clean 2×1-reconstructed Si(001) surface, band of the rock of GeH2 bonded to Ge and Si (mixed with the rock of GeH2 bonded to Ge; motion of the slab's own bonds; one mode per cell) at the reacting site after the step Ge2H6(g) → Ge2H5* + H* (at neighbouring atoms of two dimers in one row (bare Si and bare Si)), 2.4 nm² cell / rev-vdW-DF2 (remark: not checked against measurements; the product may have lower forms; less sure, as it couples to atoms that were held) / out-of-plane IR intensity per cell: 0.0 km/mol